Crystal, Space group, System, Theory, Result
Hg₃CdTe₂S₂, C2, -, "the study of doping limits (r²SCAN+rVV10, against HSE06's band edges)", p-type doping limit above the valence-band top -0.06 eV; n-type doping limit below the conduction-band bottom -0.51 eV
CaTbPd₂P₂, P6₃/mmc, (101̄4) surface, DFT (r2SCAN), surface energy 1.07 J/m2
UHf3C4, Pm-3m, -, DFT-PBEsol, volume 12.9 Å³/atom
VW₄O₁₂, Immm, neutral O vacancy, DFT (r2SCAN), change of the net moment by a vacancy 0.11 μB
NaLiSn₂N₂, Cm, -, hybrid DFT (HSE06), calculated least direct gap 2.27 eV
Y₅W₂O₁₂, C2/m, -, r²SCAN+U, energy of formation -3.38 eV/atom
Ca₃VO₄, R3̄m, "neutral vanadium vacancy, at the V-rich extreme", r²SCAN+U, defect formation energy 1.79 eV
Sc₄TiTaC₅, C2, -, DFT (r2SCAN), volume 13.3 Å³/atom